Simulation summary

L10 NiFe, +2% equibiaxial strain in (001) by SevenNet-l3i5 (machine-learned potential) (remark: without LO-TO splitting) -> top optical phonon 243 cm⁻¹
TiNiGe in Pnma, No. 62, +1.2% equibiaxial strain in (010) by PET-OMAD-S (machine-learned potential) -> volume 13.6 Å³ per atom
W<sub>2</sub>Cr in P-3m1, No. 164 by DFT-PBEsol -> volume 14.7 Å³ per atom
BaPbSn<sub>2</sub>O<sub>6</sub> in Pmm2, No. 25 by DFT-PBEsol -> volume 13.9 Å³ per atom